First-principles data

crystal, symmetry, theory, result
Ti(SO4)2, R3, DFT (r2SCAN), Ti 3d electron count per atom (filled states) 2.0; centre of gravity of the occupied Ti 3d states with respect to the top of the valence band -4.20 eV; S 3p electron count per atom (filled states) 1.2; centre of gravity of the occupied S 3p states with respect to the top of the valence band -6.15 eV; O 2p electron count per atom (filled states) 4.8; centre of gravity of the occupied O 2p states with respect to the top of the valence band -2.98 eV
UTlCl6, "C2/m, #12", r2SCAN+U, Cl 3p electron count per atom (filled states) 5.2; centre of gravity of the occupied Cl 3p states with respect to the top of the valence band -1.38 eV
TiPbF5, "C2/c, #15", r2SCAN+U, Pb 6s electron count per atom (filled states) 1.9; centre of gravity of the occupied Pb 6s states with respect to the top of the valence band -6.83 eV; Pb 6p electron count per atom (filled states) 0.6; centre of gravity of the occupied Pb 6p states with respect to the top of the valence band -6.27 eV; Ti 3d electron count per atom (filled states) 1.9; centre of gravity of the occupied Ti 3d states with respect to the top of the valence band -3.39 eV
Rb2KCu2Cl7, I4/mmm, r2SCAN+U+rVV10, Cl 3p electron count per atom (filled states) 5.6; centroid of the occupied Cl 3p PDOS (EF = 0) -2.28 eV
PdLaSr2Ba, "P4/mmm, #123", DFT (r2SCAN), Pd 4d electron count per atom (filled states) 9.4; centroid of the occupied Pd 4d PDOS (EF = 0) -3.37 eV
ZnC, "P-3m1, #164", r2SCAN+rVV10, Zn 3d electron count per atom (filled states) 10; centroid of the occupied Zn 3d PDOS (EF = 0) -7.63 eV; C 2p electron count per atom (filled states) 2.9; centroid of the occupied C 2p PDOS (EF = 0) -7.47 eV
Ac3LaNa4Te8, "R-3m, #166", r2SCAN+rVV10, La 5d electron count per atom (filled states) 1.8; La 4f electron count per atom (filled states) 0.2; centre of gravity of the occupied La 4f states with respect to the top of the valence band -0.75 eV; Ac 6d electron count per atom (filled states) 1.9; Ac 5f electron count per atom (filled states) 0.4; centre of gravity of the occupied Ac 5f states with respect to the top of the valence band -1.93 eV
SnVZr, "I4/mmm, #139", DFT (r2SCAN), Zr 4d electron count per atom (filled states) 3.1; centroid of the occupied Zr 4d PDOS (EF = 0) -1.74 eV; V 3d electron count per atom (filled states) 3.9; centroid of the occupied V 3d PDOS (EF = 0) -1.42 eV; Sn 5s electron count per atom (filled states) 1.3; centroid of the occupied Sn 5s PDOS (EF = 0) -8.08 eV
AlRh5Mg2Si2, "P4/mbm, #127", DFT (r2SCAN), Rh 4d electron count per atom (filled states) 8.6; centroid of the occupied Rh 4d PDOS (EF = 0) -3.07 eV; Al 3p electron count per atom (filled states) 2.2; centroid of the occupied Al 3p PDOS (EF = 0) -3.73 eV; Si 3p electron count per atom (filled states) 2.8; centroid of the occupied Si 3p PDOS (EF = 0) -4.94 eV
SnCuYSe3, "P21/m, #11", DFT (r2SCAN), Y 4d electron count per atom (filled states) 1.9; Cu 3d electron count per atom (filled states) 9.8; centre of gravity of the occupied Cu 3d states with respect to the top of the valence band -2.06 eV; Sn 5s electron count per atom (filled states) 1.9; centre of gravity of the occupied Sn 5s states with respect to the top of the valence band -6.01 eV; Sn 5p electron count per atom (filled states) 1.5
PTe2O7, Pca21, DFT (r2SCAN), P 3p electron count per atom (filled states) 1.0; centre of gravity of the occupied P 3p states with respect to the top of the valence band -5.75 eV; Te 5s electron count per atom (filled states) 1.4; centre of gravity of the occupied Te 5s states with respect to the top of the valence band -8.85 eV; Te 5p electron count per atom (filled states) 1.7; centre of gravity of the occupied Te 5p states with respect to the top of the valence band -5.57 eV
Hf2ON2, "P1, #1", DFT (r2SCAN), Hf 5d electron count per atom (filled states) 1.9; centre of gravity of the occupied Hf 5d states with respect to the top of the valence band -3.43 eV; O 2p electron count per atom (filled states) 5.0; centre of gravity of the occupied O 2p states with respect to the top of the valence band -4.27 eV; N 2p electron count per atom (filled states) 4.2; centre of gravity of the occupied N 2p states with respect to the top of the valence band -2.26 eV
Ag6YCa, "C2/m, #12", DFT (r2SCAN), Y 4d electron count per atom (filled states) 2.3; centroid of the occupied Y 4d PDOS (EF = 0) -2.35 eV; Ag 4d electron count per atom (filled states) 9.8; centroid of the occupied Ag 4d PDOS (EF = 0) -5.01 eV
HfLa2SrO6, "R3, #146", DFT (r2SCAN), O 2p electron count per atom (filled states) 4.9; centre of gravity of the occupied O 2p states with respect to the top of the valence band -1.40 eV
AuICl4, C2/c, r2SCAN+rVV10, Au 5d electron count per atom (filled states) 9.0; centre of gravity of the occupied Au 5d states with respect to the top of the valence band -4.12 eV; I 5p electron count per atom (filled states) 4.7; centre of gravity of the occupied I 5p states with respect to the top of the valence band -1.19 eV; Cl 3p electron count per atom (filled states) 5.3; centre of gravity of the occupied Cl 3p states with respect to the top of the valence band -2.51 eV
LiSiH6I, "P1, #1", r2SCAN+rVV10, Si 3p electron count per atom (filled states) 2.5; centre of gravity of the occupied Si 3p states with respect to the top of the valence band -2.25 eV; H 1s electron count per atom (filled states) 1.1; centre of gravity of the occupied H 1s states with respect to the top of the valence band -3.73 eV; I 5p electron count per atom (filled states) 5.7; centre of gravity of the occupied I 5p states with respect to the top of the valence band -0.47 eV
Rh6B3As, "P21/m, #11", DFT (r2SCAN), Rh 4d electron count per atom (filled states) 8.2; centroid of the occupied Rh 4d PDOS (EF = 0) -2.96 eV; B 2p electron count per atom (filled states) 2.3; centroid of the occupied B 2p PDOS (EF = 0) -4.50 eV; As 4s electron count per atom (filled states) 1.6; centroid of the occupied As 4s PDOS (EF = 0) -12.46 eV
AlNi2La2, "Cmmm, #65", DFT (r2SCAN), Al 3p electron count per atom (filled states) 2.0; centroid of the occupied Al 3p PDOS (EF = 0) -1.74 eV
C18H8F2S2, P21/c, r2SCAN+rVV10, F 2p electron count per atom (filled states) 5.2; centre of gravity of the occupied F 2p states with respect to the top of the valence band -6.74 eV
AlAg2LiF6, "Fm-3m, #225", DFT (r2SCAN), Ag 4d electron count per atom (filled states) 10; centre of gravity of the occupied Ag 4d states with respect to the top of the valence band -0.41 eV; Al 3p electron count per atom (filled states) 0.5; centre of gravity of the occupied Al 3p states with respect to the top of the valence band -4.90 eV; F 2p electron count per atom (filled states) 5.7; centre of gravity of the occupied F 2p states with respect to the top of the valence band -3.67 eV
calcium tetrafluoroberyllate (CaBeF4), "I41/amd, #141", DFT (r2SCAN), F 2p electron count per atom (filled states) 5.7; centre of gravity of the occupied F 2p states with respect to the top of the valence band -1.37 eV
GaFe2LaCa2O8, "Pm, #6", r2SCAN+U, Ga 4s electron count per atom (filled states) 0.5; centre of gravity of the occupied Ga 4s states with respect to the top of the valence band -6.39 eV; Ga 4p electron count per atom (filled states) 0.7; centre of gravity of the occupied Ga 4p states with respect to the top of the valence band -4.13 eV; O 2p electron count per atom (filled states) 5.1; centre of gravity of the occupied O 2p states with respect to the top of the valence band -2.65 eV
Ti2WGa, P4/mmm, DFT (r2SCAN), Ga 4p electron count per atom (filled states) 2.6; centroid of the occupied Ga 4p PDOS (EF = 0) -2.61 eV
MnTi3Sb2P6O24, "P1, #1", r2SCAN+U, Mn 3d electron count per atom (filled states) 5.2; centre of gravity of the occupied Mn 3d states with respect to the top of the valence band -3.26 eV; Ti 3d electron count per atom (filled states) 2.0; centre of gravity of the occupied Ti 3d states with respect to the top of the valence band -4.55 eV; Sb 5s electron count per atom (filled states) 1.7; centre of gravity of the occupied Sb 5s states with respect to the top of the valence band -8.81 eV
Pd5TiP, "P4/mmm, #123", DFT (r2SCAN), Ti 3d electron count per atom (filled states) 2.6; centroid of the occupied Ti 3d PDOS (EF = 0) -2.88 eV; Pd 4d electron count per atom (filled states) 9.2; centroid of the occupied Pd 4d PDOS (EF = 0) -3.84 eV; P 3p electron count per atom (filled states) 3.6; centroid of the occupied P 3p PDOS (EF = 0) -5.51 eV
Nb4Rh5Ga, Pmmm, DFT (r2SCAN), Nb 4d electron count per atom (filled states) 4.1; centroid of the occupied Nb 4d PDOS (EF = 0) -2.59 eV; Rh 4d electron count per atom (filled states) 8.2; centroid of the occupied Rh 4d PDOS (EF = 0) -3.01 eV; Ga 4s electron count per atom (filled states) 1.1; centroid of the occupied Ga 4s PDOS (EF = 0) -7.29 eV
La2ScP3, P-3m1, DFT (r2SCAN), La 5d electron count per atom (filled states) 2.0; La 4f electron count per atom (filled states) 0.2; centroid of the occupied La 4f PDOS (EF = 0) -1.34 eV; Sc 3d electron count per atom (filled states) 1.6; P 3p electron count per atom (filled states) 4.0; centroid of the occupied P 3p PDOS (EF = 0) -1.83 eV
PdAsTe, "P213, #198", DFT (r2SCAN), Te 5s electron count per atom (filled states) 1.8; centroid of the occupied Te 5s PDOS (EF = 0) -11.95 eV; Te 5p electron count per atom (filled states) 4.0; centroid of the occupied Te 5p PDOS (EF = 0) -3.82 eV
C10H8CoN2S2, "C2/c, #15", r2SCAN+rVV10, N 2p electron count per atom (filled states) 3.4; centre of gravity of the occupied N 2p states with respect to the top of the valence band -5.48 eV; H 1s electron count per atom (filled states) 0.7; centre of gravity of the occupied H 1s states with respect to the top of the valence band -6.74 eV; Co 3d electron count per atom (filled states) 7.4; centre of gravity of the occupied Co 3d states with respect to the top of the valence band -2.11 eV
Sn2La5As, "I4/mcm, #140", DFT (r2SCAN), Sn 5p electron count per atom (filled states) 2.7; centroid of the occupied Sn 5p PDOS (EF = 0) -1.97 eV; As 4s electron count per atom (filled states) 1.6; centroid of the occupied As 4s PDOS (EF = 0) -10.65 eV; As 4p electron count per atom (filled states) 3.8; centroid of the occupied As 4p PDOS (EF = 0) -2.74 eV
Lu3Li2Ge3, "Cmcm, #63", DFT (r2SCAN), Lu 5d electron count per atom (filled states) 2.1; centroid of the occupied Lu 5d PDOS (EF = 0) -2.49 eV; Lu 4f electron count per atom (filled states) 14; centroid of the occupied Lu 4f PDOS (EF = 0) -5.25 eV; Ge 4s electron count per atom (filled states) 1.3; centroid of the occupied Ge 4s PDOS (EF = 0) -8.65 eV
PtNi2CoSc4, "R-3m, #166", DFT (r2SCAN), Pt 5d electron count per atom (filled states) 9.0; centroid of the occupied Pt 5d PDOS (EF = 0) -4.18 eV